| compound | symmetry | functional | width of the fully spin-polarized energy window below the VBM [eV] | spin splitting between the conduction band edges [eV] |
|---|---|---|---|---|
| monoclinic K₂Cu₅(OH)₄Cl₈·2H₂O | #7 | r²SCAN+U | 0.08 | 0.22 |
| Tl2ZnVF6 | Fm-3m | r²SCAN+U | 2.80 | 0.15 |